CuGa$_{2}$O$_{4}$ (space group P4$_{1}$22), (110) slab, slab: large
functional: the study of adsorption in HSE06+D4 (starting from r2SCAN's structures)
HSE06-D4 adsorption energy of NH$_{3}$: -1.36 eV